First-principles data

r²SCAN+rVV10 predicts that the (1 1 1) BMoTi surface (space group Cmcm) has a workfunction of 4.59 eV.

r²SCAN+U predicts that orthorhombic perovskite FeO3Tm (remark: 4f moments left out) has a site magnetic moment (max.) of 3.93 μB, a saturation magnetisation μ_0M_s of 0.00 T and a lowest energy among non-FM spin configurations, referenced to FM of -202 meV per magnetic atom. In the lab, it shows a saturation magnetisation of 0.014 T (orthorhombically distorted perovskite).

r²SCAN+rVV10 gives O4Sc2Zn spinel an average volume per atom of 11.8 Å^3/atom.

DFT-r2SCAN predicts that CuGe24P6PdSi32 (space group P1) has a crystal density of 3.75 g cm⁻³, an energy above the lowest-energy combination of other phases of 76 meV/atom and a cohesive energy of the solid of 4.21 eV atom⁻¹.

the study of a defect (r²SCAN, against HSE06's band edges, with one trapped carrier's self-interaction removed) gives the Y_Te defect in paratellurite (O2Te) a mid-gap defect formation energy in the most favourable chemical-potential limit of 0.91 eV.

r²SCAN, averaged at 300 K, over all directions gives wurtzite ZnO (space group P63mc) an average effective mass of holes of 1.88 m_0. In experiments on it, the hole mass is 0.59 m_e (wurtzite, single value).

r²SCAN+rVV10 predicts that CdZrTeO6 (space group P312) has an average volume per atom of 13.0 Å^3/atom.

DFT-HSE06 predicts that CaO4Rh2 (space group Pnma) has a calculated electronic band gap of 2.77 eV.

DFT-r2SCAN gives Ag5Pt4 (space group I4/mmm) an average volume per atom of 16.2 Å^3/atom.

r²SCAN+rVV10 predicts that FeHfI6 (space group P-31c) has an exfoliation energy normalised by in-plane area of 13.6 meV Å⁻².

DFT-r2SCAN gives AlNi2Y2 (space group Immm) an average volume per atom of 18.7 Å^3/atom.

DFT-r2SCAN predicts that the neutral V_Cu defect in CdCu2In2Se5 (space group C2221) (under copper-rich conditions) has a defect formation enthalpy ΔHf of 0.39 eV.

r²SCAN+rVV10 predicts that the (11-1) surface of Ba19Ga9N9 (space group C2/m) has an E_surf of 0.54 J m-2.

r²SCAN+U predicts that FeMo2O8Rb (space group P-3m1) has an average volume per atom of 17.6 Å^3/atom.

DFT-r2SCAN gives the N_i defect in Ge2Ni5 (space group P63cm) a single-atom nitrogen binding energy in the host of -1.46 eV, a relaxation volume of one N interstitial of 8.5 Å3 and a net cell magnetic moment change ΔM for one added N atom of 0.00 μB.

DFT-r2SCAN gives the (10-10) C14 Be2Fe surface (space group P63/mmc) a workfunction of 4.96 eV.